a mean-field microkinetic model on RPBE//rev-vdW-DF2 (worse than guessing on published processes) gives thermal ALD of Ru on Ru(10-11) from Ru(acac)3, then O3 (doses: 10 Pa for 2 s then 100 Pa for 10 s, with 5 s purges, acac: acetylacetonate) (remark: this model missed its lab check; the precursor already loosens a ligand as it lands; the model has no sink for the precursor's carbon, so any that stays limits growth; saturation is unsure, as dense layers rebuild the surface; self-limited growth) a net number of Ru atoms deposited per unit area per cycle at 200 °C of 0.17 atoms/nm².